Simulation summary

Q: What does r2SCAN give for rhombohedral Ir₃Te₂Se₆ (R-3)?
A: The hyperbolic window width ΔE is 0.00 eV, the C* is 5, the perceptual lightness L* is 70.7, the a* value is 2, the b* value is -4 and the plasma energy (minimum over polarisation directions) is 1.71 eV.

Q: What does r2SCAN give for orthorhombic Sc₃Sb₂Se (Immm)?
A: The hyperbolic window width ΔE is 0.00 eV, the C* is 1, the perceptual lightness L* is 69, the a* value is 0.00, the b* value is -1 and the plasma energy (minimum over polarisation directions) is 3.54 eV.

Task: estimate the r2SCAN+rVV10 result for monoclinic K₃Cu₈Te₂S₄ (C2/m).
Answer: hyperbolic window width ΔE 0.64 eV, C* 4, perceptual lightness L* 57, a* value -2, b* value 2.6 and plasma energy (minimum over polarisation directions) 0.21 eV

Task: estimate the r2SCAN result for perovskite CaRhO3 (Pnma).
Answer: hyperbolic window width ΔE 0.00 eV, C* 12, perceptual lightness L* 72, a* value -7, b* value 10 and plasma energy (minimum over polarisation directions) 1.58 eV